Calculated properties

Task: estimate the SevenNet-l3i5 (machine-learned potential) result for Mo3Ni2Ta [Fmm2].
Answer: formation energy -0.13 eV per atom

Q: What does PET-OMat-S (machine-learned potential) give for Ag2Sb2Sn [R-3m] (remark: doubtful: it relaxed to a cell whose proportions differ from the given one's by over 8%)?
A: The formation energy is 0.13 eV per atom.